Calculated properties

## short-circuited RuO2(100)/Hf0.5Zr0.5O2(001)/RuO2(100) capacitor with a polar Pca2_1 film and O-terminated electrodes, 8 cation planes thick, ordered alloy, rutile RuO2 strained to fit the film, abrupt single-domain model, polarization counted from cubic fluorite, with 1/2 H added for each outermost cation at its top interface, polarized away from the top interface, at the interface that the polarization points toward
r2SCAN+rVV10 results
remark: not checked against measurements; the film reconstructed here
areal number density of film Zr to electrode Ru contacts: 7.6 per nm²
d_min(Zr_film–Ru_electrode): 2.93 Å
mean interfacial bond length between film Zr and electrode Ru: 3.22 Å